Crystal; Space group; Case; Functional; Remark; A_iso(¹⁷⁷Hf) [MHz]; ¹⁷⁷Hf anisotropic hyperfine parameter b (A∥ = a + 2b) [MHz]
HfO2; #29; N–F defect pair (N_O–F_O), charge +1, spin 1/2, on the O site with 3 Hf at a mean 2.10 Å and the O site with 3 Hf at a mean 2.10 Å, about C1 symmetry, nucleus: Hf with 5 O at 2.03 to 2.20 Å, 1 N at 2.16 Å and 1 F at 2.34 Å, 2.16 Å from the atom with the most spin; r2SCAN on HSE06 geometries; "the electron may be partly the host's own; the isotropic part lacks core polarization"; -19.2; -0.80